Computed values

## BeCu₂SnSeS₃ in P1, 10 GPa
r2SCAN0 results
theoretical minimum direct band gap: 2.885 eV

## CsKAg₂ZrS₄ in P2, (010) plane strained biaxially by +2.4%, remaining dimensions unchanged
DD-RSH-CAM results
theoretical minimum direct band gap: 4.440 eV

## RbIrS₂ in R3̄m
HSE06 results
theoretical minimum direct band gap: 2.472 eV

## PbO2 in I41/amd
TASK results
theoretical minimum direct band gap: 0.777 eV

## GaAl₅P₅Sb in P3m1, lattice parameters set to GaAl₅As₅Sb values
HISS results
theoretical minimum direct band gap: 0.935 eV

## SrZn₂As₂ in I4/mmm
sX-LDA results
theoretical minimum direct band gap: 1.032 eV

## RbLi₂YCl₆ in R3̄, applied [0001]–[11̄00] shear of +1.8%
TPSSh results
theoretical minimum direct band gap: 6.473 eV

## Al₃B₂As₅ in R3m, (101̄0) biaxial strain, ε = -2.4%
PBEsol results
theoretical minimum direct band gap: 0.256 eV

## GeClBr in C2/m, at 2 GPa
RS-DDH results
theoretical minimum direct band gap: 3.490 eV

## ZrSnS₄ in P2/m
HSE06+D3(BJ) results
theoretical minimum direct band gap: 1.369 eV
mh* (harmonic average over directions): 0.507 m0

## Ag2SnTeO6 in R3
RS-DDH+SOC results
theoretical minimum direct band gap: 2.442 eV

## HgPbSe₂ in P4̄m2, (110) biaxial strain, ε = +2%
M11 results
theoretical minimum direct band gap: 5.090 eV